First-principles data

The (010) surface of TiGeO4 in Cmmm (6.4 Å film) was studied in LDA, where its E_vac − E_CBM equals 6.34 eV.
A (010) slab of In3P2As in #44 (18.9 Å thick film) was studied in PW91, where its E_vac − E_CBM equals 4.31 eV.
The (001) surface of Na4OBr2 in I4/mmm (14.5 Å film) was studied in HSE06@PBE, where its E_vac − E_CBM equals 1.66 eV.
A (100) slab of In2GaNAs2 in #44 (7.8 Å thick film) was studied in r2SCAN, where its E_vac − E_CBM equals 4.16 eV.
Within PBE, a (11-20) slab of CSi3 in #156 (8.4 Å thick film) is found to have an E_vac − E_CBM of 4.45 eV.
A (10-10) slab of Mg5ZnO6 in #157 (14.9 Å thick film) was studied in PBE, where its E_vac − E_CBM equals 2.81 eV.
Within SCAN, the (11-20) surface of Al2AsSb in R3m (6.3 Å film) is found to have an E_vac − E_CBM of 5.10 eV.
Within revTPSS, a (100) slab of Al3NAs2 in #119 (3.8 Å thick film) is found to have an E_vac − E_CBM of 3.83 eV.